Calculated properties

| crystal | case | method | remark | result |
|---|---|---|---|---|
| a parallel bilayer of CdI2-type ZnCl2 on H-MoTe2 sliding from AbA BcA to AbA CaB stacking | sites lettered from the bottom, anions in capitals, strained to a common lattice | DFT-LDA | not checked against measurements | lattice parameter 3.465 angstrom; change in the electrostatic potential step (top vacuum minus bottom vacuum) 34.0 mV; 2D ferroelectric polarization (half the magnitude of the out-of-plane dipole change per area on switching) 0.150 pC/m; sliding barrier (out of AbA BcA stacking) 17.84 meV per unit cell; sliding barrier per area (out of AbA BcA stacking) 1.716 meV/Å²; activation barrier E_a for lateral sliding from the AbA CaB stacking order 3.63 meV per unit cell |
| bilayer of WSSe (Se-W-S from the bottom) on WSe2 sliding from AbA BaB to AbA CbC stacking | stacking order: bottom → top, anions: uppercase, in-plane lattices: strained to match | optB86b-vdW | not checked against measurements | lattice parameter 3.262 angstrom; change in the electrostatic potential step (top vacuum minus bottom vacuum) 6.8 mV; 2D ferroelectric polarization (half the magnitude of the out-of-plane dipole change per area on switching) 0.030 pC/m |
| AbA BaB AcA BaB AbA polytype of 5-layer WSe2 | anion positions in capital letters, lowest atomic plane first | rev-vdW-DF2 | not checked against measurements | lattice parameter fixed to that of the isolated monolayer 3.299 angstrom; E_b per interface 22.79 meV/Å^2; potential step (top vacuum minus bottom vacuum) 0.0 mV; out-of-plane polarization P_2D (positive upward) 0.000 pC/m |
| pair of identically oriented InSe monolayers undergoing interlayer slip from AbbA BccB to AbbA CaaC stacking | compressive normal stress of 0.5 GPa across the layers, letters run bottom to top, capital letters denote anions | optB86b-vdW | not checked against measurements | lattice parameter fixed to that of the isolated monolayer 4.022 angstrom; change in the electrostatic potential step (top vacuum minus bottom vacuum) 22.8 mV; 2D ferroelectric polarization (half the magnitude of the out-of-plane dipole change per area on switching) 0.101 pC/m; C11 (2D, monolayer) 52.7 N/m; C12 (2D, monolayer) 14.4 N/m |
| an α-In2Se3-type monolayer of In2S3 | at -2% biaxial strain, relaxed from a polar start, fourfold metal below and sixfold above | DFT (PBEsol) | not checked against measurements; another form is lower than the polar one | lattice parameter 3.784 angstrom; vertical centre-to-centre distance between the highest and lowest atoms 6.46 angstrom; height of the middle anion above the metals' mean 0.378 Å; out-of-plane polarization P_2D (positive upward) -13.51 pC/m; out-of-plane electrostatic potential difference Δφ, vacuum above minus below -1.526 V; mean in-plane 2D stress (positive if tensile) -2.38 N/m |
| 4-layer MoSe2 with mixed R- and H-type stacking (AbA BcB CbC BcB) | anion positions in capital letters, lowest atomic plane first | DFT-LDA | not checked against measurements | lattice parameter fixed to that of the isolated monolayer 3.244 angstrom; potential step (top vacuum minus bottom vacuum) -69.4 mV; out-of-plane polarization P_2D (positive upward) -0.614 pC/m |
| bilayer of PtSSe (S-Pt-Se from the bottom) on H-MoTe2 sliding from AbA BaC to AbA CbA stacking | stacking order: bottom → top, anions: uppercase, in-plane lattices: strained to match | rev-vdW-DF2 | not checked against measurements | lattice parameter 3.573 angstrom; change in the electrostatic potential step (top vacuum minus bottom vacuum) -124.5 mV; 2D ferroelectric polarization (half the magnitude of the out-of-plane dipole change per area on switching) 0.551 pC/m |
| 4-layer stack of H-MoTe2 in AbA BcB CbC BaB stacking | anion positions in capital letters, lowest atomic plane first | DFT-LDA | not checked against measurements | lattice parameter fixed to that of the isolated monolayer 3.465 angstrom; potential step (top vacuum minus bottom vacuum) -138.9 mV; out-of-plane polarization P_2D (positive upward) -1.230 pC/m |
| bilayer of α-In2Se3-type Ga2S3 (fourfold side down) sliding from AbBcA BcCaB to AbBcA CaAbC stacking | anion positions in capital letters, lowest atomic plane first | optB86b-vdW | not checked against measurements | lattice parameter fixed to that of the isolated monolayer 3.610 angstrom; change in the electrostatic potential step (top vacuum minus bottom vacuum) -23.5 mV; 2D ferroelectric polarization (half the magnitude of the out-of-plane dipole change per area on switching) 0.104 pC/m |
| a parallel bilayer of CdI2-type PbCl2 on InSe sliding from AbbA BcA to AbbA CaB stacking | sites lettered from the bottom, anions in capitals, strained to a common lattice | r2SCAN+rVV10 | not checked against measurements | lattice parameter 4.071 angstrom; biaxial strain in the InSe layer 1.64 %; biaxial strain of the CdI2-type PbCl2 layer -5.37 %; change in the electrostatic potential step (top vacuum minus bottom vacuum) -59.9 mV; 2D ferroelectric polarization (half the magnitude of the out-of-plane dipole change per area on switching) 0.265 pC/m; interlayer binding energy (in AbbA CaB stacking) 12.38 meV/Å² |
| parallel-aligned BN homobilayer undergoing in-plane interlayer translation from Ab Bc to Ab Ca registry | compressive normal stress of 0.5 GPa across the layers, letters run bottom to top, capital letters denote anions | r2SCAN+rVV10 | not checked against measurements | lattice parameter fixed to that of the isolated monolayer 2.498 angstrom; change in the electrostatic potential step (top vacuum minus bottom vacuum) -258.7 mV; 2D ferroelectric polarization (half the magnitude of the out-of-plane dipole change per area on switching) 1.145 pC/m; sliding barrier ΔE 5.17 meV per unit cell; area-normalised energy barrier to interlayer sliding 0.957 meV/Å^2; peak shear stress between the layers 330 MPa |
| stack of MoSe2, WSe2 and WSe2 (bottom to top) in AbA BcB CbC stacking | stacking order: bottom → top, anions: uppercase, in-plane lattices: strained to match | DFT-LDA | not checked against measurements | lattice parameter 3.250 angstrom; potential step (top vacuum minus bottom vacuum) -22.3 mV; out-of-plane polarization P_2D (positive upward) -0.197 pC/m |
| a 5-layer stack of MoS2 in AbA BaB AcA CbC BcB stacking | sites lettered from the bottom, anions in capitals | optB86b-vdW | not checked against measurements | lattice parameter fixed to that of the isolated monolayer 3.161 angstrom; E_b per interface 25.29 meV/Å^2; potential step (top vacuum minus bottom vacuum) -118.4 mV; out-of-plane polarization P_2D (positive upward) -1.048 pC/m |
| a 3-layer stack of MoSi2N4 in AbBcBbA BcCaCcB AbBcBbA stacking | sites lettered from the bottom, anions in capitals | DFT-LDA | not checked against measurements | lattice parameter fixed to that of the isolated monolayer 2.878 angstrom; potential step (top vacuum minus bottom vacuum) 0.0 mV; out-of-plane polarization P_2D (positive upward) 0.000 pC/m |
| parallel bilayer of ZrSe2 sliding from AbC AbC to AbC BcA stacking | anion positions in capital letters, lowest atomic plane first | r2SCAN+rVV10 | - | lattice parameter fixed to that of the isolated monolayer 3.791 angstrom |
| 4 ML WS2 film with layer sequence (AbA)(BcB)(CaC)(AcA) | anion positions in capital letters, lowest atomic plane first | DFT-LDA | not checked against measurements | lattice parameter fixed to that of the isolated monolayer 3.131 angstrom; potential step (top vacuum minus bottom vacuum) -158.8 mV; out-of-plane polarization P_2D (positive upward) -1.406 pC/m |
| a stack of MoS2, WS2 and MoS2 (bottom to top) in AbA BcB CbC stacking | sites lettered from the bottom, anions in capitals, strained to a common lattice | r2SCAN+rVV10 | not checked against measurements | lattice parameter 3.172 angstrom; biaxial strain in the MoS2 layer 0.02 %; biaxial strain in the WS2 layer -0.04 %; E_b per interface 22.03 meV/Å^2; potential step (top vacuum minus bottom vacuum) -54.0 mV; out-of-plane polarization P_2D (positive upward) -0.478 pC/m |
| bilayer of WSSe (S-W-Se from the bottom) sliding from AbA BaB to AbA CbC stacking | anion positions in capital letters, lowest atomic plane first | r2SCAN+rVV10 | - | lattice parameter fixed to that of the isolated monolayer 3.237 angstrom |
| a 3-layer stack of GaSe in AbbA BaaB AbbA stacking | sites lettered from the bottom, anions in capitals | r2SCAN+rVV10 | - | lattice parameter fixed to that of the isolated monolayer 3.751 angstrom |
| antiparallel-stacked PtS2 bilayer (interlayer sliding, AbC AcB → AbC BaC) | ε_biaxial = -4%, registry given bottom first, anions in caps | DFT-LDA | not checked against measurements | in-plane lattice constant held at that of the equally strained single layer 3.378 angstrom; change in the electrostatic potential step (top vacuum minus bottom vacuum) -256.2 mV; 2D ferroelectric polarization (half the magnitude of the out-of-plane dipole change per area on switching) 1.134 pC/m; sliding barrier ΔE 23.24 meV per unit cell; area-normalised energy barrier to interlayer sliding 2.352 meV/Å^2; peak shear stress between the layers 624 MPa |
| antiparallel bilayer of WSi2N4 on MoSi2N4 sliding from AbBcBbA BaAcAaB to AbBcBbA CbBaBbC stacking | stacking order: bottom → top, anions: uppercase, in-plane lattices: strained to match | optB86b-vdW | not checked against measurements | lattice parameter 2.906 angstrom; change in the electrostatic potential step (top vacuum minus bottom vacuum) -0.3 mV; 2D ferroelectric polarization (half the magnitude of the out-of-plane dipole change per area on switching) 0.001 pC/m |
| stack of α-In2Se3-type Ga2Se3 (fourfold side down), α-In2Se3-type Ga2Se3 (fourfold side down) and α-In2Se3-type Ga2Se3 (fourfold side up) (bottom to top) in AbBcA BaAcB AcBbA stacking | anion positions in capital letters, lowest atomic plane first | optB86b-vdW | not checked against measurements | lattice parameter fixed to that of the isolated monolayer 3.800 angstrom |
| a bilayer of GaSe-type Ga2SSe (Se-Ga-Ga-S from the bottom) on H-MoTe2 sliding from AbA BaaB to AbA CbbC stacking | sites lettered from the bottom, anions in capitals, strained to a common lattice | r2SCAN+rVV10 | not checked against measurements | lattice parameter 3.600 angstrom; biaxial strain of the H-MoTe2 layer 1.8 %; biaxial strain of the GaSe-type Ga2SSe (Se-Ga-Ga-S from the bottom) layer -1.76 %; magnitude of the electrostatic potential step across a lone GaSe-type Ga2SSe layer on this lattice 0.215 V; change in the electrostatic potential step (top vacuum minus bottom vacuum) 13.4 mV; 2D ferroelectric polarization (half the magnitude of the out-of-plane dipole change per area on switching) 0.059 pC/m |
| 3-layer stack of α-In2Se3 (fourfold side down) in AbBcA CbBaC AbBcA stacking | anion positions in capital letters, lowest atomic plane first | r2SCAN+rVV10 | - | lattice parameter fixed to that of the isolated monolayer 4.028 angstrom |